Computed values

## Ni(EtCp)2 adsorbed on α-cristobalite SiO2(101) with 4.9 single silanols per nm², coverage 0.61 per nm², intact
r2SCAN+rVV10 results
deformation energy of the surface: 0.14 eV
deformation energy of the adsorbate: 0.02 eV
interaction energy of the deformed adsorbate and surface: -1.07 eV
nonlocal dispersion term of the adsorption energy: -0.50 eV